According to G₀W₀@r2SCAN, AlSi3W2 (space group #99) has a G0W0 electron lifetime at 2 eV of 13.2 fs, a hot-electron inelastic mean free path at 2 eV calculated with G0W0 of 8.5 nm, a hot-electron inelastic mean free path at 5 eV calculated with G0W0 of 1.9 nm, a τ_h at 2 eV (G₀W₀) of 6.8 fs and a G0W0 hole inelastic mean free path at 2 eV of 1.9 nm. At the G₀W₀@r2SCAN level, Hf2InN (space group #194) shows a G0W0 electron lifetime at 2 eV of 8.7 fs, a hot-electron inelastic mean free path at 2 eV calculated with G0W0 of 3.6 nm, a hot-electron inelastic mean free path at 5 eV calculated with G0W0 of 0.7 nm, a τ_h at 2 eV (G₀W₀) of 8.3 fs and a G0W0 hole inelastic mean free path at 2 eV of 3.1 nm. According to G₀W₀@r2SCAN, Mg4Pt2Ag (space group R-3m) has a G0W0 electron lifetime at 2 eV of 6.7 fs, a hot-electron inelastic mean free path at 2 eV calculated with G0W0 of 6.7 nm, a hot-electron inelastic mean free path at 5 eV calculated with G0W0 of 1.84 nm, a τ_h at 2 eV (G₀W₀) of 9.2 fs and a G0W0 hole inelastic mean free path at 2 eV of 4.3 nm. According to G₀W₀@r2SCAN, Pt2RhGe (space group Fmmm) has a G0W0 electron lifetime at 2 eV of 6.6 fs, a hot-electron inelastic mean free path at 2 eV calculated with G0W0 of 4.0 nm, a hot-electron inelastic mean free path at 5 eV calculated with G0W0 of 2.0 nm, a τ_h at 2 eV (G₀W₀) of 3.9 fs and a G0W0 hole inelastic mean free path at 2 eV of 0.9 nm.